First-principles data

AlTl₂AgCa in F222 was studied in r2SCAN meta-GGA, where its near-Fermi-level density of states (DOS, window half-width ≈ 0.4 eV) equals 0.337 states/eV per atom.

As substituting for Mo (site 1 of 2) in MoN in P31c (1 in 24) was studied in r2SCAN meta-GGA, where its near-Fermi-level density of states (DOS, window half-width ≈ 0.4 eV) equals 0.389 states/eV per atom.

Within r2SCAN meta-GGA, TiZr₂Hf₃N₆ in P3̄m1 is found to have a near-Fermi-level density of states (DOS, window half-width ≈ 0.4 eV) of 0.317 states/eV per atom.

Within OFR2, Ga substituting for B in Pd13B2 in P-1 (1 in 4) is found to have a near-Fermi-level density of states (DOS, window half-width ≈ 0.4 eV) of 1.080 states/eV per atom.

LuMg₂ Laves phase was studied in HSE06 hybrid DFT, where its near-Fermi-level density of states (DOS, window half-width ≈ 0.4 eV) equals 0.688 states/eV per atom.

Within r2SCAN meta-GGA, the neutral Au vacancy (site 1 of 4) in Sn₃Ga₃Au₄ in P3m1 (40 atoms/cell) is found to have a near-Fermi-level density of states (DOS, window half-width ≈ 0.4 eV) of 0.345 states/eV per atom.

A neutral O interstitial in ScPt7 in Fm-3m (32-atom cell) was studied in TM, where its near-Fermi-level density of states (DOS, window half-width ≈ 0.4 eV) equals 0.902 states/eV per atom.

A neutral C interstitial in Ca6NbO8 in I4/mmm (30-atom cell) was studied in GGA-PBEsol, where its near-Fermi-level density of states (DOS, window half-width ≈ 0.4 eV) equals 0.008 states/eV per atom.

An As dopant on a N site (site 3 of 4) in Al₃Ga₂N₄P in R3m (1-in-12 replacement) was studied in r²SCAN+D4+SOC, where its near-Fermi-level density of states (DOS, window half-width ≈ 0.4 eV) equals 0.054 states/eV per atom.

Zn₈ScMg₃ in P3m1 was studied in MS1, where its near-Fermi-level density of states (DOS, window half-width ≈ 0.4 eV) equals 0.337 states/eV per atom.

Within r2SCAN meta-GGA, a Pb dopant on a Sb site in Rh₇Yb₄Sb₆ in Im3̄m (1-in-24 replacement) (remark: doubtful: two programs disagree under PBEsol) is found to have a near-Fermi-level density of states (DOS, window half-width ≈ 0.4 eV) of 3.622 states/eV per atom.

Within GGA-PBEsol, W substituting for Hf (site 4 of 5) in Hf7TiC2N2 in Pmm2 (1 in 21) is found to have a near-Fermi-level density of states (DOS, window half-width ≈ 0.4 eV) of 0.482 states/eV per atom.

Within HISS, Mn substituting for Ti in TiNb6Ga in Amm2 (1 in 4) is found to have a near-Fermi-level density of states (DOS, window half-width ≈ 0.4 eV) of 0.722 states/eV per atom.

As substituting for Se (site 2 of 2) in TaW4S8Se2 in P1 (1 in 4) was studied in r2SCAN meta-GGA (remark: doubtful: the average over energy may be far from the value at the Fermi level itself, and can even change the other way), where its near-Fermi-level density of states (DOS, window half-width ≈ 0.4 eV) equals 0.299 states/eV per atom.

Within DFT-LDA, a Pb dopant on a Pt site in Pt₂Si₃ in P6₃/mmc (1-in-12 replacement) is found to have a near-Fermi-level density of states (DOS, window half-width ≈ 0.4 eV) of 0.306 states/eV per atom.

CuPdLaCa in Amm2 was studied in GGA-PBEsol, where its near-Fermi-level density of states (DOS, window half-width ≈ 0.4 eV) equals 0.678 states/eV per atom.

Within WC, Zn₇Pt in Fm3̄m is found to have a near-Fermi-level density of states (DOS, window half-width ≈ 0.4 eV) of 0.249 states/eV per atom.

Within r2SCAN meta-GGA, a Ti dopant on a Mn site in a sheet of MnAsSe₄ (16.7% Ti substitution) is found to have a near-Fermi-level density of states (DOS, window half-width ≈ 0.4 eV) of 0.287 states/eV per atom, a spin polarization around the Fermi energy of 2.93 %, a total magnetic moment per cell of 11.74 μB and a maximum site-projected spin moment of 3.141 μB.

A neutral Pt-on-Zr antisite in ZrPt5As in P4/mmm (28-atom cell) was studied in GGA-PBEsol, where its near-Fermi-level density of states (DOS, window half-width ≈ 0.4 eV) equals 0.441 states/eV per atom.

Within BLYP, the neutral Pt vacancy in Ag₅Pt in P4/mmm (24 atoms/cell) is found to have a near-Fermi-level density of states (DOS, window half-width ≈ 0.4 eV) of 0.345 states/eV per atom.

Pd₃Mg₄ in R3̄ was studied in v2-sregTM (remark: doubtful), where its near-Fermi-level density of states (DOS, window half-width ≈ 0.4 eV) equals 0.394 states/eV per atom.

Within GGA-PBEsol, a Cr dopant on a Nb site in WC-type niobium mononitride in P6̄m2 (1-in-18 replacement) is found to have a near-Fermi-level density of states (DOS, window half-width ≈ 0.4 eV) of 0.154 states/eV per atom.

Within GGA-PBEsol, InZr₃ in I4/mmm is found to have a near-Fermi-level density of states (DOS, window half-width ≈ 0.4 eV) of 0.955 states/eV per atom.

Within GGA-PBEsol, Al₅Ni₂TaTi₂ in P4/mbm is found to have a near-Fermi-level density of states (DOS, window half-width ≈ 0.4 eV) of 0.635 states/eV per atom.

Within r2SCAN meta-GGA, the neutral In vacancy in BiIn₂Ni₆Sb in P6̄m2 (30 atoms/cell) is found to have a near-Fermi-level density of states (DOS, window half-width ≈ 0.4 eV) of 0.686 states/eV per atom.

Within r2SCAN meta-GGA, Co₁₀V₃Ta₃ in Imm2 is found to have a near-Fermi-level density of states (DOS, window half-width ≈ 0.4 eV) of 1.010 states/eV per atom.

A Mn dopant on a Rh site in AuRhMg₂ in Fm3̄m (1-in-8 replacement) was studied in r2SCAN meta-GGA, where its near-Fermi-level density of states (DOS, window half-width ≈ 0.4 eV) equals 0.366 states/eV per atom, its spin polarization around the Fermi energy equals 3.64 %, its total magnetic moment per cell equals 4.326 μB and its maximum site-projected spin moment equals 4.265 μB.

The neutral Pd self-interstitial in Ga₄Au₃PdY₂ in P4̄m2 (30 atoms/cell) was studied in MS-B86bl, where its near-Fermi-level density of states (DOS, window half-width ≈ 0.4 eV) equals 0.432 states/eV per atom.

Within r2SCAN meta-GGA, the neutral Se self-interstitial in Sn₂Hf₃Se₅Te₅ in P1 (30 atoms/cell) is found to have a near-Fermi-level density of states (DOS, window half-width ≈ 0.4 eV) of 0.246 states/eV per atom.

L12 Pt3Sn in Pm-3m was studied in vdW-DF3-opt2, where its near-Fermi-level density of states (DOS, window half-width ≈ 0.4 eV) equals 0.341 states/eV per atom.

Within GGA-PBEsol, a neutral Ta-on-Se antisite in TaNb4Se2S2 in C2/m (27-atom cell) is found to have a near-Fermi-level density of states (DOS, window half-width ≈ 0.4 eV) of 0.551 states/eV per atom.

A S dopant on an O site (site 2 of 4) in Ga₂CuInO₄ in P1̄ (1-in-16 replacement) was studied in r2SCAN meta-GGA, where its near-Fermi-level density of states (DOS, window half-width ≈ 0.4 eV) equals 0.078 states/eV per atom.